Calculated properties

r2SCAN predicts that Sr3Ir4Si4 (I-43m) has a volume of 19.6 Å³ per atom.